Computed values

scalar-relativistic ωB97M-V run on isolated neutral Ag–Os atom pair, different orbitals for different spins, lowest state found (remark: unlike r2SCAN's) finished: net number of unpaired spins (0.45 Å apart) = 1
a mean-field microkinetic model on rev-vdW-DF2 (worse than guessing on published processes) run on thermal ALD of MoSi2 on Si-terminated tetragonal MoSi2(112) from MoCl4, then Si3H8, doses: 10 Pa for 2 s then 100 Pa for 10 s, with 5 s purges (remark: this model missed its lab check; some by-products' volatility is assumed; saturation is unsure, as dense layers rebuild the surface; self-limited growth; the amount may depend on the film's assumed reach) finished: net Mo growth per cycle (300 °C) = 8.8 atoms/nm², net Si growth per cycle (300 °C) = 18 atoms/nm², net Mo growth per cycle (400 °C) = 8.7 atoms/nm², net Si growth per cycle (400 °C) = 18 atoms/nm²
HSE06 hybrid DFT run on 2H-molybdenum diselenide, selenium-site chlorine (ClSe), Δμ_i = 0 for all elements, relative to the elemental phases (remark: not converged with the cell's size; not checked against measurements) finished: formation energy with Fermi level at valence band top (charge 0) = 0.99 eV
DD-RSH-CAM run on cristobalite-like germanium diselenide (I4̄2d, no. 122), germanium-site vanadium (remark: less sure for a partly filled d or f shell; this method missed its lab check) finished: transition level above valence band (0/-1) = 0.62 eV, transition level below conduction band (0/-1) = 2.25 eV
r2SCAN + Landauer transport run on S at the Σ11 (332)[1-10] symmetric tilt grain boundary in bcc Mo, interstitial, 4.3 solute atoms per nm² (remark: this method missed its lab check on pure metals' clean boundaries; may not be converged) finished: specific resistance added to the clean boundary's = -0.024 fΩ m², specific resistance = 0.890 fΩ m², mean electron reflection probability = 51.7 %, Landauer conductance per area = 0.5811 ×10¹⁵ S/m²
optB86b-vdW on r2SCAN geometries run on TaC (Fm-3m), Ag migration by the vacancy mechanism, on C's site, paired with a vacancy of C (remark: not checked against measurements) finished: solute-vacancy binding energy (positive if they attract) = 0.12 eV
r2SCAN+rVV10 run on 2H-molybdenum ditelluride, molybdenum-site indium (InMo) (remark: the spin is unsure) finished: unpaired electrons (charge +1) = 2, unpaired electrons (charge -2) = 1, local moment on the In atom (charge +1, in its PAW sphere) = -0.01 μB, local moment on the In atom (charge -2, in its PAW sphere) = 0.00 μB
PBEsol ΔSCF on r2SCAN+rVV10 geometries run on adsorbate-free Ru(0001), surface Ru atom (bonded to 9 Ru, and to C and Co of the adsorbate; level with the adsorbate-free surface's top heavy atom; one of 2 alike) beside reacted CoCp(CO)2 (split into C6H5CoO (on Ru) and CO (on Ru)), θ = 0.99 nm⁻² (remark: its lab check passed, but had no case like this; other products may be lower) finished: core-level Ru 3d5/2 binding energy (from the Fermi level, calibrated to one measured line) = 279.72 eV, core-level Ru 3d5/2 binding-energy shift (relative to the substrate's own line) = -0.27 eV
PBE0-D3(BJ)//ωB97X-D3(BJ) run on gaseous SF3, name: sulfur trifluoride (remark: this method's mean absolute error is over its lab check's limit) finished: adiabatic electron affinity = 2.77 eV
r2SCAN+rVV10//rev-vdW-DF2 run on the reaction SiCl2* → SiCl* + Cl* on Rh(111) precovered with 7.9 CO per nm², 1.01 nm² cell (remark: not checked against measurements; the slab's lower magnetic state isn't used) finished: reaction energy (each species adsorbed separately) = -0.19 eV
PBEsol on r2SCAN+rVV10 geometries run on (N, F) co-doped CaTiO₃ perovskite (1 N and 1 F on O sites per 8 f.u.), zero-stress geometry in P1, lowest-energy atomic arrangement found, axes chosen so that a_pc ≤ b_pc ≤ c_pc (remark: not checked against measurements) finished: mean Born effective charge of Ca along a = 2.40 e, mean Born effective charge of Ca along b = 2.44 e, mean Born effective charge of Ca along c = 2.48 e, mean Born effective charge of Ti along a = 6.73 e, mean Born effective charge of Ti along b = 6.71 e, mean Born effective charge of Ti along c = 6.35 e
rev-vdW-DF2 run on Ti_3 on low-temperature (α) cristobalite SiO₂(101), 4.9 F·nm⁻², unreacted on the surface (remark: the same calculation in r2SCAN+rVV10 missed its lab check; rests on an intact structure that is metastable against reacting with the surface; the flat form isn't level) finished: energy of the heaped or upright form less the flat-lying form = -0.03 eV